DFT results

Cu(100)-supported Nb3 cluster, energetically best mounded or standing shape | r2SCAN+rVV10 | shortest Nb-Nb bond length in the cluster 2.21 Å | shortest adsorbate–Cu(surface) distance 2.52 Å | net atomic charge summed over the cluster, Bader method 0.99 e | cluster net spin magnetic moment from Hirshfeld analysis 0.0 Bohr magnetons | adhesion energy from a single-point free-cluster reference at the supported geometry (positive if bound) 6.72 eV
3-atom Nb cluster on α-cristobalite SiO$_{2}$(101) at 4.9 F nm⁻², energetically best arrangement flat on the substrate | r2SCAN+rVV10 (remark: the flat form isn't level) | shortest Nb-Nb bond length in the cluster 2.39 Å | shortest adsorbate–F(surface) distance 2.25 Å | net atomic charge summed over the cluster, Bader method 1.21 e | cluster net spin magnetic moment from Hirshfeld analysis 0.9 Bohr magnetons | adhesion energy from a single-point free-cluster reference at the supported geometry (positive if bound) 2.38 eV
ZnO(10-10)-supported Nb_4 (clean surface, wurtzite phase), energetically best arrangement flat on the substrate | r2SCAN+rVV10 (remark: the flat form isn't level) | shortest Nb-Nb bond length in the cluster 2.43 Å | shortest adsorbate–O(surface) distance 1.94 Å | net atomic charge summed over the cluster, Bader method 2.31 e | cluster net spin magnetic moment from Hirshfeld analysis 1.7 Bohr magnetons | adhesion energy from a single-point free-cluster reference at the supported geometry (positive if bound) 10.97 eV